Simulation summary

At the r2SCAN with spin–orbit coupling level, electron transport in SrCuSbOSe2 in P2_1/m (remark: The undoped crystal's own electrons and holes change the coefficient by 10 μV/K or more up to 10¹⁸ per cm³ at 900 K, and the second set's often at heavier doping and lower temperature too. Those values hang on the gap, and on giving electrons and holes the same relaxation time. r2SCAN usually makes a gap too narrow. HSE06 gives these bands a gap of 1.78 eV) shows a Seebeck coefficient at 900 K (doping 1e+18 per cm³) of -616 μV/K, a Seebeck coefficient at 900 K (doping 1e+19 per cm³) of -432 μV/K, a Seebeck coefficient at 900 K (doping 1e+20 per cm³) of -237 μV/K and a Seebeck coefficient at 900 K (doping 1e+21 per cm³) of -74 μV/K.
According to r2SCAN, orthorhombic CaSiN2 has a mean phonon frequency (Ca) of 210 cm-1, a mean phonon frequency (Si) of 525 cm-1 and a mean phonon frequency (N) of 570 cm-1.